Simulation summary

LuMn2B2 in I4/mmm, ISPIN = 1
functional: DFT (r2SCAN)
density: 9.33 g/cm³
cohesive energy: 4.90 eV/atom
states at Fermi level: 1.095 per eV per atom